Simulation summary

| Crystal | Space group | Functional | Result |
|---|---|---|---|
| (0001) BaSnTeO6 surface | P312, #149 | r2SCAN | IP 4.53 eV |
| Hf2Bi | C2/m, #12 | r2SCAN | K0 103 GPa |
| Cd5SeS4 | R3m, #160 | r2SCAN | electronic contribution to the dielectric constant from r2SCAN 5.70 |
| HfNiBi | Pmma, #51 | r2SCAN+rVV10 | exfoliation energy per unit area 29.5 meV/Å²; non-dispersion part of the exfoliation energy 9.16 meV/Å² |